Simulation summary

CaCoS2O8 (C2/m) was studied in MACE-MPA-0 (machine-learned potential) (remark: without LO-TO splitting), where its highest phonon wavenumber at q = 0 (without LO–TO splitting) equals 1139 cm⁻¹.
Within DFT (LDA), γ-TiAl (P4/mmm) (remark: without LO-TO splitting) is found to have a highest phonon wavenumber at q = 0 (without LO–TO splitting) of 320 cm⁻¹.